{"formula": "RuRh2Ga3", "sg": "P4/mmm, tetragonal", "xc": "MS1", "remark": "doubtful: it includes the strain energy of another functional's geometry", "formation energy from the elements [eV/atom]": -0.66}